First-principles data

| formula | symmetry | case | functional | result |
|---|---|---|---|---|
| LaZnGe2Si | I4mm | - | r²SCAN+SOC | DOS within ~0.2 eV of E_F 0.315 states/eV per atom |
| cubic ZrPt₃ | - | biaxially strained by +1.5% in the (001) plane | LDA | DOS within ~0.2 eV of E_F 0.145 states/eV per atom; strain energy 7.639 meV atom⁻¹; mean in-plane stress σ_∥ (positive = tensile) 5.308 GPa |